{"compound": "zinc-blende AlP", "space_group": "F-43m", "system": "-2% biaxial strain in the (110) plane", "method": "PET-OMat-S (machine-learned potential)", "volume [Å^3/atom]": 20.3}
{"compound": "ScInSiGeO7", "space_group": "P1", "method": "DFT (PBEsol)", "electron band mass [mₑ]": 0.43}